{"compound": "RbOs2O6", "space_group": "Fd-3m, no. 227", "method": "rev-vdW-DF2", "spin moment per Os atom [μ_B]": 0.00}
{"compound": "ScOs2", "space_group": "P63/mmc", "method": "r2SCAN+D4", "spin moment per Os atom [μ_B]": 0.00}
{"compound": "CsOs2O6", "space_group": "Fd-3m, no. 227", "method": "r2SCAN", "spin moment per Os atom [μ_B]": 0.65}